Simulation summary

H at the Σ11 (332)[11̄0] symmetric tilt grain boundary of fcc Cu (one solute atom per 1.20 nm²) was studied in PBEsol (remark: only its sign in r2SCAN was checked against measurements), where its free-surface minus interface segregation energy per solute atom (Rice-Wang, negative = embrittling), with the solute at its as-cleaved surface site equals -0.54 eV.
Within PBEsol, fluorine interstitial at the coincident-site interface joining RuAl(110) to the O-terminated α-quartz-type SiO₂(0001) face (one solute atom per 1.26 nm², matched at 10:6 surface cells, rotated by 0°, SiO2 strained by 1.1% and -1%) (remark: the same calculation in r2SCAN missed its lab check; an idealized interface, with no sites tried inside the SiO2; the partner has distorted; the interface was relaxed in a higher electronic state; the conductor would break within itself first; the fracture surfaces are metastable; the bare oxygen-rich face may have a lower form) is found to have a Rice-Wang change in work of separation per solute atom, solute on the RuAl fracture surface (negative if embrittling) of -1.05 eV.
Within RPBE, the Ga impurity at the Mo(110)/bcc-Ta(110) coincidence-site-lattice interface (one solute atom per 0.63 nm², matched at 9:8 surface cells, rotated by 19.5°, Ta strained by 1.1% and 1.1%) (remark: the same calculation in r2SCAN missed its lab check; an idealized interface, with no sites tried inside the Ta; an atom of the conductor has entered the other material) is found to have a ΔW_sep per solute atom (Rice-Wang), solute on the Mo fracture surface, negative for embrittlement of -1.30 eV.
bcc Mo Σ5 (210)[001] symmetrical tilt grain boundary with Se impurity (one solute atom per 0.89 nm²) was studied in PBEsol (remark: only its sign in r2SCAN was checked against measurements), where its free-surface minus interface segregation energy per solute atom (Rice-Wang, negative = embrittling), with the solute at its as-cleaved surface site equals -2.43 eV.
Within PBEsol, As at the coincidence interface of Mo(001) with TiN(001) (one solute atom per 0.79 nm², matched at 8:9 surface cells, rotated by 45°, TiN strained by -0.7% and -0.7%) (remark: the same calculation in r2SCAN missed its lab check; an idealized interface, with no sites tried inside the TiN) is found to have a ΔW_sep per solute atom (Rice-Wang), solute on the Mo fracture surface, negative for embrittlement of -1.31 eV.